DFT results

Within r2SCAN+rVV10, the tetragonal (P42/nmc) phase of HfO2 doped with Y on 6.25% of cation sites, with 1.56% of the O sites vacant for charge compensation (clamped to the polar phase's (001) plane at 0% biaxial strain, in its own lowest orientation, one quasi-random Hf30Y2O63 cell) (remark: the tetragonal cell is distorted, and is tetragonal only on average) is found to have a mean net Bader charge of Y of 2.26 e, a mean net Bader charge of Hf of 2.73 e and a mean net Bader charge of O of -1.37 e.